- In3GaSe4 (R3m), Br(Se) defect (site 3 of 4), 1 in 16: SevenNet-l3i5+D3(BJ) (machine-learned potential) substitution energy -0.08 eV
- B2 CoFe (Pm-3m), W(Co) defect, 1 in 16: LDA (remark: doubtful: it includes the strain energy of another functional's geometry) substitution energy 0.65 eV